First-principles data

Crystal; Space group; Method; Energy of formation [eV per atom]
NO3Cl; P2_1; r²SCAN+rVV10; -0.13
Li10Hf2MoN8; P2_1/m; r²SCAN; -1.06
TiSCl; Pmmn; HSE06+D3; -1.71
BaNb4O6; P4/mmm; r²SCAN+rVV10; -2.73
PbZrO3; R3c; r²SCAN; -2.71
Sr3Y2Cu4Si3; P-3m1; r²SCAN; -0.44
BaPbW2O8; I-4; r²SCAN; -2.47
RbPt4Ge3; P4/mmm; r²SCAN; -0.45
FeSiSe; Pmn21; r²SCAN; -0.08
RbNaBi2; P4/mmm; r²SCAN+rVV10; -0.38
InBH4; F-43m; r²SCAN+rVV10; 0.03
PtHgCd2; I4/mmm; r²SCAN; -0.14
La2AcCd; P4/mmm; r²SCAN+rVV10; -0.12
LaOs2Ge7; Cmmm; r²SCAN; -0.14
LaAgNb4O12; Pmc2_1; r²SCAN; -2.82
Li10Ni2Mn3O15; C2/m; r²SCAN+U; -1.96